DFT results

| Compound | Space group | System | Functional | Remark | Result |
|---|---|---|---|---|---|
| reaction Rh(acac)* → Rh* + acac* on Si-terminated MnP-type RhSi(011) (axes b < a < c) | - | acac: acetylacetonate | RPBE//rev-vdW-DF2 | this method puts whole depositions too far uphill | energy of reaction with all species adsorbed separately 0.99 eV |
| neutral B atom interacting with a neutral Mn atom in vacuum | - | head-on approach along the lowest potential curve found, at the stated c.m. energy | scalar-relativistic LDA | not checked against measurements | r_min(E = 1000 eV) 0.3106 Å; r_min(E = 3000 eV) 0.1896 Å |
| amorphous In-Zn oxide (In:Zn = 1:3) | - | O atom (bonded to 4 Zn; 3.78 Å from the defect) at an O vacancy holding one H (charge -1; as H on metal; the missing O was bonded to 1 In and 3 Zn; nearest metals In at 1.4 Å, Zn at 1.8 Å, Zn at 2.1 Å, Zn at 2.7 Å and Zn at 3.3 Å) | r2SCAN meta-GGA | not checked against measurements; a learned potential made the glass; it may ionize in a larger cell; metals trap two of the electrons, and in HSE06 such forms are almost never as stable as charge +1; without the cell's charged background, about 0.2 eV higher per unit of positive charge; with the core hole its sign may differ | initial-state O 1s core-level binding energy shift relative to the O average in the defect-free film -0.45 eV; initial-state chemical shift of the O 1s XPS binding energy from the same atom's defect-free value -0.28 eV |
| Heusler LiPd₂Ge | - | - | r2SCAN + Boltzmann transport with electron-phonon scattering | this method missed its lab check on Hall coefficients for a constant mean free path; the lattice has imaginary phonons at 295 K in one or more functionals | ordinary low-field Hall coefficient RH at 295 K (negative for electrons) 0.725 ×10⁻¹⁰ m³/C; μ_Hall (T = 295 K, e-ph scattering only) 4.9 cm²/(V s) |
| zinc-blende AlP | F-43m, no. 216 | substitutional titanium on the aluminum site (Ti_Al), q = +1, defect density 1×10²⁰ cm⁻³, without phonon-carrier scattering | HSE06 (partly with r2SCAN force constants) + T-matrix and Boltzmann transport | the same calculation in r2SCAN missed its lab check on dopants that give free carriers; the defect's scattering is probably a little low | average inverse relaxation time for phonon-defect scattering at 1 THz 0.17 ns⁻¹; average inverse relaxation time for phonon-defect scattering at 1.5 THz 0.99 ns⁻¹; average inverse relaxation time for phonon-defect scattering at 2 THz 3.7 ns⁻¹; average inverse relaxation time for phonon-defect scattering at 3 THz 51 ns⁻¹; average inverse relaxation time for phonon-defect scattering at 4 THz 93 ns⁻¹; average inverse relaxation time for phonon-defect scattering at 6 THz 63 ns⁻¹ |
| fcc Ir | Fm-3m | Mo on Ir's site next to a vacancy of Ir, in the lowest form on its migration path | DFT (PBEsol) | a rival form or path lies close; this method missed its lab check | Ω_rel -4.4 Å^3 |
| the reaction CHCHCCHCHC* + O* → CCHCHCCHC* + OH* on Ru(10-11) | - | - | r2SCAN+rVV10//rev-vdW-DF2 | the same calculation in rev-vdW-DF2 missed its lab check | activation energy relative to the separately adsorbed reactants 1.61 eV |
| otherwise H-covered Si(001)-2×1 | - | reaction SiH3Cl(g) → SiH3* + Cl* (dissociative adsorption; SiH3 goes to the Ge atom and Cl to the Si atom) at the two atoms of one dimer (bare Si and bare Ge), 2.36 nm² cell | transition-state theory on r2SCAN+rVV10 | this method missed its lab check on barriers | log k (base 10, s⁻¹) referenced to the adsorbed state, T = 800 °C 10.9; log k (base 10, s⁻¹) referenced to the adsorbed state, T = 1000 °C 11.1 |
| EtCOOH adsorbed on bare Si(100), with buckled dimers (p(2×2)) | - | non-dissociative adsorption, θ = 0.85 nm⁻² | rev-vdW-DF2//r2SCAN+rVV10 | the same calculation in r2SCAN+rVV10 missed its lab check | E_ads (negative for stable adsorption) -1.47 eV |
| wurtzite AlN with 8.33% Be and 8.33% Ge on the cation sublattice | - | fully relaxed Al₄₀Be₄Ge₄N₄₈ supercell, one special quasi-random structure | DFT-LDA | - | piezoelectrically stiffened longitudinal sound velocity along the c axis 10.47 km s⁻¹ |
| lanthanum ruthenium germanide (LaRuGe) | P4/nmm, no. 129 | after r2SCAN structural relaxation | r2SCAN + Boltzmann transport with a constant mean free path | this method missed its lab check; a component's sign depends on the scattering that is assumed | low-field ordinary Hall constant at 295 K for a field applied along the a direction (positive if hole-like) 0.714 ×10⁻¹⁰ m³/C; ordinary Hall coefficient R0 in the low-field limit (T = 295 K, H ∥ c, negative for electrons) 3.68 ×10⁻¹⁰ m³/C; ordinary RH at 295 K (low-field limit, directional average, negative if electron-like) 1.70 ×10⁻¹⁰ m³/C |
| amorphous sp²-bonded BN | - | reaction B-N + HF → B-F + H-N of one molecule with one B-N bond, at one 1.48 Å bond picked for a low transition state, with the attacked B bonded to 3 N, and the leaving N to 3 B at angles of 102° and 143° to the bond | r2SCAN on r2SCAN+rVV10 geometries | not checked against measurements; the glass is a bond-switching model | reactant complex energy with respect to the isolated molecule and the empty glass -0.42 eV |
| cubic GaAs | - | boron–oxygen defect pair (B_Ga–O_As), charge +1, atom: Ga with 1 O at 1.99 Å and 3 As at 2.42 to 2.55 Å, 2.0 Å from the defect | r2SCAN meta-GGA | - | ground-state Bader charge of Ga 0.92 e; Bader charge difference Δq of Ga (defective minus pristine crystal) 0.25 e |
| the gas-phase reaction SiMe3(NHtBu) → SiMe3(NH2) + Me2C=CH2 | - | - | CCSD(T)//PBE0-D3(BJ) | not checked against measurements | ΔrH(298 K) 59.7 kJ/mol |
| amorphous indium zinc oxide with an atomic In:Zn ratio of 5:1 | - | In atom (bonded to 6 O; 3.00 Å from the defect) at interstitial H (charge +1; as a hydroxyl; nearest metals In at 2.5 Å, In at 2.6 Å, In at 2.7 Å, In at 2.9 Å and In at 3.0 Å) | r2SCAN meta-GGA | such values missed their lab check, which had only other elements; a learned potential made the glass | quadrupole coupling constant C_Q of ¹¹⁵In 166 MHz; EFG asymmetry parameter η 0.67 |
| H interstitial in 1:1:2 (In:Ga:Zn) amorphous In-Ga-Zn oxide | - | realization no. 5 of the 162-atom cell | r2SCAN + transition-state theory | a learned potential made the glass; the activation energy is too high, to judge by measurements | diffusion activation energy of the defect (charge state +1, 100–400 °C) 1.28 eV; common logarithm of the pre-exponential diffusion constant D₀ in cm² s⁻¹, charge state +1, 100 to 400 °C -1.4 |
| the reaction Rh(C2H4)2(acac)(g) → Rh(s) + CH2CO(g) + 2 C2H4(g) + C2H2(g) + CO(g) + 3/2 H2(g) | - | acac: acetylacetonate | rev-vdW-DF2 | this method missed its lab check, putting depositions too far uphill | reaction energy (electronic) 5.74 eV; reaction free energy ΔG(T = 200 °C, pi = 1 bar for each gas) 1.05 eV; reaction free energy ΔG(T = 300 °C, pi = 1 bar for each gas) 0.22 eV; reaction free energy ΔG(T = 400 °C, pi = 1 bar for each gas) -0.61 eV |
| clean (111) facet of Cu₂O | - | ordered monolayer of the carboxylic acid C11H5F17O2 (R-COOH → RCOO* + H*, R = 1H,1H,2H,2H-perfluorodecyl, H* on a surface anion), 1-molecule cell, 1.61 molecules/nm² | r2SCAN+rVV10 on rev-vdW-DF2 geometries | this kind of calculation missed its lab check; such changes were mostly too negative; a non-stoichiometric surface may be more stable; protons moved, so the layer isn't quite the equation's product; includes a rearrangement of the surface; the reference surface relaxed to a lower form | Φ_coated − Φ_uncoated (step in E_vac at zero band bending) -0.31 eV |
| transition state of the gas-phase ligand exchange Ni(CH2CHCH2)Cp + BH3 → NiHCp + BH2CH2CHCH2 | - | singlet pathway, elementary step 1 of 2 | ωB97X-D3(BJ) | - | distance between the B and C atoms that become bonded in the reaction 2.13 Å; B-C MBO (bond formed on reaction) 0.36 |
| Al3Sc | Pm-3m | Rh on Al's site | r2SCAN meta-GGA | - | defect relaxation volume (216-site supercell) -3.1 Å^3; d_min(defect–Al) 2.76 Å; Bader charge of the Rh defect atom -2.33 e |
| SiMe3(NHSiMe3) adsorbed on amorphous Si2N2O with 1.7 NH2, 3.4 OH and 3.4 NH per nm² | - | non-dissociative adsorption, θ = 0.85 nm⁻² | RPBE-D3//r2SCAN+rVV10 | not checked against measurements; one small patch, and a learned potential made the glass; the surface is metastable, as it has a lower form | E_ads (negative for stable adsorption) -0.90 eV |
| gaseous Si(allyl)F3 | - | - | PBE0-D3(BJ) | - | shortest center-to-ligand Si-C distance 1.841 Å; max. Si-C bond length (central atom to ligand) 3.729 Å; central-atom-to-ligand Si-F distance 1.579 Å; intrinsic atomic orbital (IAO) charge of the central Si atom 1.94 e; Bader charge of the central Si atom 3.21 e |
| monoclinic ZrO₂(-111), hydroxylated (4.5 bridging OH per nm²) | - | reaction O-H* + Hf(NMe2)4 → O-Hf(NMe2)3* + HNMe2 (Hf(NMe2)4 = tetrakis(dimethylamido)hafnium) at a full inhibitor layer of butanal (bound by butanal + H* → C4H9O*; 3.0 per nm²), less one molecule per cell,, 1.33 nm² supercell | r2SCAN+rVV10 | not checked against measurements; an unconfirmed saddle | transition-state energy relative to the separated reactants -1.63 eV; reaction barrier from the adsorbed state 0.45 eV; inhibitor-induced shift in transition-state energy (inhibited minus uninhibited surface, each at its best site) 0.84 eV |
| amorphous SiO2 with 4.1 OH per nm² | - | reaction [C4H7O2]* + Hf(NMe2)4 → NMe2* + [C4H7O2]Hf(NMe2)3 (Hf(NMe2)4 = tetrakis(dimethylamido)hafnium) at a full inhibitor layer of butanoic acid (bound by nPrCOOH + OH* → C4H7O2* + H2O; 3.4 per nm²), 1.45 nm² cell | optB88-vdW//r2SCAN+rVV10 | not checked against measurements; one patch of a glass that a learned potential made; the slab has a lower form | reaction energy from the separated reactants to the adsorbed products -2.06 eV |
| adsorbate-free Cu (111) facet | - | F atom (bonded to 3 Cu of the surface; one of 3 alike) of reacted BrF3 (split into Br (on Cu) and 3 × F (on Cu)), adsorbed at a surface density of 1.14 × 10¹⁴ per cm² | r2SCAN ΔSCF on r2SCAN+rVV10 geometries | not checked against measurements; other products may be lower | chemical shift ΔEb of the F 1s photoelectron line against its mean position for the different Br-bonded F atoms in BrF₃ vapour, on adding the substrate's work function before adsorption -4.70 eV; initial-state part of the F 1s shift (relative to F bonded to Br in gaseous BrF3, the mean over its unlike such atoms, after adding the adsorbate-free surface's work function) -1.63 eV; final-state (screening) part of the F 1s shift (relative to F bonded to Br in gaseous BrF3, the mean over its unlike such atoms, after adding the adsorbate-free surface's work function) -3.07 eV |
| Al-for-Ni substitution at the Σ5 (310)[001] STGB of fluorite NiSi₂ | - | solute concentration at the boundary of 1 atom/0.92 nm² | RPBE | not checked against measurements | E_seg at the most stable segregation site, relative to a substitutional site in bulk NiSi₂ (negative if bound) -1.77 eV |
| water attack on cluster-modeled SiO₂ (SiF₃-OSi(OSiH₃)₃) with Si-O bond rupture in aqueous solution | - | pure water, 3 explicit water molecules added, via the associative pathway | LC-ωPBE-D3(BJ)/SMD//B3LYP-D4 | this method missed its lab check | ΔG(INT3, adduct) vs. separated reactants at 25 °C 13.6 kJ/mol; Gibbs free energy change at 25 °C on going from the separated reactants to transition state 4 (breaking of the Si-O bond) 31.9 kJ/mol; ΔGPC relative to isolated reactants (T = 25 °C) 22.6 kJ/mol |
| dissociative electron capture by gaseous AlBr₃ to give AlBr₂ + Br⁻ | - | - | ωB97M-V//ωB97X-D3(BJ) | not checked against measurements | thermochemical onset at 0 K 0.93 eV |
| tetragonal (P42/nmc) ZrO2 with In on 3.12% of the cation sites and Ta on 3.12% of the cation sites | - | stress-free, one quasi-random Zr30InTaO64 cell | HSE06 hybrid DFT | the same calculation in r2SCAN+rVV10 missed its lab check; functionals disagree widely | direction-averaged clamped-strain static permittivity 69.3; smallest principal component of the clamped static dielectric tensor 18.6; ε2^S (static, ε1^S ≤ ε2^S ≤ ε3^S, principal values) 91.6; largest principal static dielectric constant at fixed strain 97.8 |
| the aqueous cleavage of the Si-O bond of Si(OSiH3)2F-OSiH3 (a cluster model of SiO2) by H2PO4⁻ | - | 3 further explicit waters, etchant at 1 mol/L, associative path | LC-ωPBE-D3(BJ)/SMD//B3LYP-D4 | this method missed its lab check; in ωB97M-V/SMD it lies below a neighboring minimum, so is no barrier from that side | ΔG_TS1 relative to the sum of the isolated reactants (Si–O bond making, T = 25 °C) 31.0 kJ/mol |
| a-HfO₂ (6.7 OH/nm²) | - | reaction [C2H5S]* + Hf(NMe2)4 → NMe2* + [C2H5S]Hf(NMe2)3 (Hf(NMe2)4 = tetrakis(dimethylamido)hafnium) at a full inhibitor layer of ethanethiol (bound by EtSH + OH* → C2H5S* + H2O; 3.3 per nm²), less one molecule per cell,, 1.19 nm² surface unit cell, gas-phase pressure of 10 Pa | transition-state theory on HSE06-D3(BJ)//r2SCAN+rVV10 | not checked against measurements; an unconfirmed saddle; one patch of a glass that a learned potential made; with estimated vibrations | log10 of the rate constant from the adsorbed state in s⁻¹ at 250 °C -1.0 |
| O vacancy holding two H in amorphous In-Ga-Zn oxide (In:Ga:Zn = 1:3:6) | - | Fermi level at the conduction-band minimum, relative to ½O₂ and ½H₂ | HSE06 hybrid DFT | a learned potential made the glass; not checked against measurements | root-mean-square deviation of the formation energy from its site average, charge +2 0.19 eV; root-mean-square deviation of the formation energy from its site average, charge 0 0.38 eV |